| compound | symmetry | theory | formation energy [eV/atom] |
|---|---|---|---|
| Y6ZnAg | I4/mmm, #139 | HSE06 | -0.15 |
| Pt3SSe5 | P3m1 | optB88-vdW | -0.39 |